DFT results

compound, case, theory, remark, result
Au(111) (clean surface), "ordered monolayer of the phosphonic acid C12H11O3P (R-PO(OH)2 → RPO3H* + ½ H2, R = biphenyl-4-yl)", r²SCAN+rVV10 on rev-vdW-DF2 geometries, this kind of calculation missed its lab check; without the herringbone reconstruction, "grafting density giving the lowest per-molecule energy (of 3.43, 3.92 and 4.58) 4.58 molecules/nm²"
bare Al(111), "ordered monolayer of the thiol C11H25NS (R-SH → RS* + ½ H2, R = 11-aminoundecyl)", rev-vdW-DF2, this kind of calculation missed its lab check, "grafting density giving the lowest per-molecule energy (of 3.63, 4.15 and 4.84) 3.63 molecules/nm²"
bare GeO2(110) in the rutile structure, "ordered monolayer of the thiol C8H18S (R-SH → RS* + H*, R = octyl, H* on a surface anion)", rev-vdW-DF2, "this kind of calculation missed its lab check; sensitive to the slab's thickness; at one density or more, not every molecule is bonded to the surface; at one density or more, protons moved, so the layer isn't quite the equation's product", "grafting density giving the lowest per-molecule energy (of 2.8, 3.74 and 4.2) 2.80 molecules/nm²"
W(110) (clean surface), "ordered monolayer of the phosphonic acid C7H9O3P (R-PO(OH)2 → RPO3H* + ½ H2, R = benzyl)", rev-vdW-DF2, this kind of calculation missed its lab check, "grafting density giving the lowest per-molecule energy (of 3.54, 4.04 and 4.72) 4.04 molecules/nm²"
pristine (-111) facet of monoclinic-phase ZrO2, "ordered monolayer of the thiol C6HF5S (R-SH → RS* + H*, R = pentafluorophenyl, H* on a surface anion)", BEEF-vdW on rev-vdW-DF2 geometries, this kind of calculation missed its lab check, grafting density σ with the lower energy per molecule (tested at 2.25 and 3.38) 2.25 molecules/nm²
Rh(111) (clean surface), "ordered monolayer of the phosphonic acid C2H7O3P (R-PO(OH)2 → RPO3H* + ½ H2, R = ethyl)", r²SCAN+rVV10 on rev-vdW-DF2 geometries, this kind of calculation missed its lab check, "grafting density giving the lowest per-molecule energy (of 3.22, 4.02 and 4.6) 4.02 molecules/nm²"
unfunctionalized GaN(10-10), "ordered monolayer of the phosphonic acid C10H6F17O3P (R-PO(OH)2 → RPO3H* + H*, R = 1H,1H,2H,2H-perfluorodecyl, H* on a surface anion)", BEEF-vdW on rev-vdW-DF2 geometries, "this kind of calculation missed its lab check; at one density or more, protons moved, so the layer isn't quite the equation's product", "grafting density giving the lowest per-molecule energy (of 2.03, 2.43 and 3.04) 3.04 molecules/nm²"
H-passivated Ge(111) surface with one H per top-layer Ge, "ordered monolayer of the alkyne C14H26 (Ge-H* + R-C≡CH → Ge-CH=CHR*, R = dodecyl)", optB88-vdW on rev-vdW-DF2 geometries, this kind of calculation missed its lab check, grafting density σ with the lower energy per molecule (tested at 3.61 and 4.81) 4.81 molecules/nm²